Q: What does r2SCAN+rVV10 give for NaOH·4H₂O in P2₁2₁2₁?
A: The Bader partial charge averaged over Na sites is 0.89 e, the Bader partial charge averaged over O sites is -1.28 e and the Bader partial charge averaged over H sites is 0.61 e.

Q: What does r²SCAN give for K3AgZn2F9 in P-3m1?
A: The Bader partial charge averaged over K sites is 0.90 e, the Bader partial charge averaged over Ag sites is 1.19 e, the Bader partial charge averaged over Zn sites is 1.54 e and the Bader partial charge averaged over F sites is -0.78 e.

Q: What does r²SCAN give for CaLa2Pt4Ga3 in P-4m2?
A: The Bader partial charge averaged over Ca sites is 1.29 e, the Bader partial charge averaged over La sites is 1.65 e, the Bader partial charge averaged over Pt sites is -1.33 e and the Bader partial charge averaged over Ga sites is 0.25 e.

Q: What does r2SCAN+rVV10 give for Bi₃Zr₂Hf in Cmcm?
A: The Bader partial charge averaged over Hf sites is 1.00 e, the Bader partial charge averaged over Zr sites is 1.19 e and the Bader partial charge averaged over Bi sites is -1.12 e.

Task: estimate the r²SCAN result for LaPd4In6 in I-42m.
Answer: Bader partial charge averaged over La sites 1.50 e, Bader partial charge averaged over Pd sites -0.86 e and Bader partial charge averaged over In sites 0.32 e

Q: What does r2SCAN+rVV10 give for C₂₄H₈O₆ in P2₁/c?
A: The Bader partial charge averaged over C sites is 0.25 e, the Bader partial charge averaged over H sites is 0.12 e and the Bader partial charge averaged over O sites is -1.18 e.

Task: estimate the r2SCAN+rVV10 result for Cs₃NaPt₂(CN)₈·3H₂O in C2/c.
Answer: Bader partial charge averaged over H sites 0.60 e

Task: estimate the r²SCAN result for Pt₆MgSb in P4/mmm.
Answer: Bader partial charge averaged over Mg sites 1.66 e, Bader partial charge averaged over Pt sites -0.46 e and Bader partial charge averaged over Sb sites 1.12 e

Task: estimate the r²SCAN result for Ru₃MgSc₄ in P4/mmm.
Answer: Bader partial charge averaged over Sc sites 1.41 e, Bader partial charge averaged over Mg sites 1.25 e and Bader partial charge averaged over Ru sites -2.30 e

Q: What does r2SCAN+U give for manganese metatitanate in C2/m?
A: The Bader partial charge averaged over Mn sites is 1.55 e, the Bader partial charge averaged over Ti sites is 2.32 e and the Bader partial charge averaged over O sites is -1.29 e.

Q: What does r2SCAN+rVV10 give for Ag₂NaBr₂Cl in Cmc2₁?
A: The Bader partial charge averaged over Na sites is 0.87 e, the Bader partial charge averaged over Ag sites is 0.51 e, the Bader partial charge averaged over Br sites is -0.58 e and the Bader partial charge averaged over Cl sites is -0.73 e.

Q: What does r2SCAN+rVV10 give for Y₂Se in P3̄m1?
A: The Bader partial charge averaged over Y sites is 0.79 e and the Bader partial charge averaged over Se sites is -1.59 e.

Task: estimate the r²SCAN result for ordered Hf₀.₅Ti₀.₅Al in P4/mmm.
Answer: Bader partial charge averaged over Hf sites 0.61 e, Bader partial charge averaged over Ti sites 0.78 e and Bader partial charge averaged over Al sites -0.69 e

Task: estimate the r²SCAN result for Rh₅LaCaAs₂ in P4/mmm.
Answer: Bader partial charge averaged over Ca sites 1.46 e, Bader partial charge averaged over La sites 1.40 e, Bader partial charge averaged over Rh sites -0.51 e and Bader partial charge averaged over As sites -0.17 e

Q: What does r²SCAN give for Al₈Ag₄Ca in I4/mmm?
A: The Bader partial charge averaged over Ca sites is 1.33 e, the Bader partial charge averaged over Ag sites is -1.42 e and the Bader partial charge averaged over Al sites is 0.54 e.

Q: What does r²SCAN give for Na4PdPtH4 in P4/mmm?
A: The Bader partial charge averaged over Na sites is 0.82 e, the Bader partial charge averaged over Pd sites is -0.58 e, the Bader partial charge averaged over Pt sites is -0.73 e and the Bader partial charge averaged over H sites is -0.49 e.

Task: estimate the r²SCAN result for Au₃Pd₂Mg in P1̄.
Answer: Bader partial charge averaged over Mg sites 1.63 e, Bader partial charge averaged over Pd sites -0.29 e and Bader partial charge averaged over Au sites -0.35 e

Task: estimate the r2SCAN+rVV10 result for Y4Sb3Te in Pmmm.
Answer: Bader partial charge averaged over Y sites 1.72 e, Bader partial charge averaged over Sb sites -1.81 e and Bader partial charge averaged over Te sites -1.47 e

Task: estimate the r²SCAN result for Ru₂MnAs in Fm3̄m.
Answer: Bader partial charge averaged over Mn sites 0.81 e, Bader partial charge averaged over Ru sites -0.36 e and Bader partial charge averaged over As sites -0.08 e

Task: estimate the r²SCAN result for Ag₃SrSi in P4/nmm.
Answer: Bader partial charge averaged over Sr sites 1.43 e, Bader partial charge averaged over Ag sites -0.40 e and Bader partial charge averaged over Si sites -0.24 e

Task: estimate the r²SCAN result for Au₂AgCu in I4/mmm.
Answer: Bader partial charge averaged over Cu sites 0.35 e, Bader partial charge averaged over Ag sites 0.18 e and Bader partial charge averaged over Au sites -0.27 e

Q: What does r2SCAN+U give for KFe₃H₄P₃O₁₂F₂ in C2/c?
A: The Bader partial charge averaged over K sites is 0.91 e, the Bader partial charge averaged over Fe sites is 1.57 e, the Bader partial charge averaged over H sites is 0.66 e, the Bader partial charge averaged over P sites is 3.88 e, the Bader partial charge averaged over O sites is -1.52 e and the Bader partial charge averaged over F sites is -0.82 e.

Q: What does r²SCAN give for SrBa₂PoO₆ in R3̄?
A: The Bader partial charge averaged over Ba sites is 1.60 e, the Bader partial charge averaged over Sr sites is 1.60 e, the Bader partial charge averaged over Po sites is 2.99 e and the Bader partial charge averaged over O sites is -1.30 e.

Task: estimate the r2SCAN+rVV10 result for Ag₂K₄AsP in Amm2.
Answer: Bader partial charge averaged over K sites 0.74 e, Bader partial charge averaged over Ag sites -0.24 e, Bader partial charge averaged over As sites -1.24 e and Bader partial charge averaged over P sites -1.26 e